Calculated properties

When Mg_Al–Si_Al in sapphire (alumina) (charge -1, spin 1/2, about C1 symmetry, nucleus: O with 3 Al at 1.79 to 1.92 Å, 2.32 Å from the atom with the most spin) is calculated with r2SCAN on HSE06 geometries (remark: this charge is never the stable one), the ¹⁷O nuclear quadrupole coupling e²Qq/h is 2.20 MHz and the N↑ − N↓ in the atom's Voronoi cell is 0.080 electrons.
When Ge_Zr–v_O in m-zirconia (charge +1, spin 1/2, on the O site with 3 Zr at a mean 2.09 Å, about C1 symmetry, nucleus: O with 1 Ge at 1.96 Å and 2 Zr at 2.09 to 2.11 Å, 1.96 Å from the atom with the most spin) is calculated with r2SCAN on HSE06 geometries (remark: this charge is never the stable one), the ¹⁷O nuclear quadrupole coupling e²Qq/h is -2.82 MHz and the N↑ − N↓ in the atom's Voronoi cell is 0.114 electrons.
We ran r2SCAN on HSE06 geometries on N_O–Y_Hf in HZO (HfZrO4) (Pc, no. 7) (polar orthorhombic phase, Hf and Zr in alternate (001) planes, charge +3, spin 1/2, on the O site with 2 Hf and 1 Zr at a mean 2.11 Å, about C1 symmetry, nucleus: O with 1 N at 1.35 Å, 1 Hf at 2.23 Å, 1 Zr at 2.34 Å and 1 Y at 2.45 Å, 1.35 Å from the atom with the most spin) and found that its ¹⁷O nuclear quadrupole coupling e²Qq/h is -12.1 MHz and its N↑ − N↓ in the atom's Voronoi cell is 0.130 electrons.
We ran r2SCAN on HSE06 geometries on Ca_Hf–S_O in monoclinic hafnium oxide (P21/c, no. 14) (charge -1, spin 1/2, on the O site with 3 Hf at a mean 2.08 Å, about C1 symmetry, nucleus: O with 2 Hf at 1.97 to 2.03 Å and 1 Ca at 2.22 Å, 3.11 Å from the atom with the most spin) (remark: this charge is never the stable one) and found that its ¹⁷O nuclear quadrupole coupling e²Qq/h is -1.07 MHz and its N↑ − N↓ in the atom's Voronoi cell is 0.019 electrons.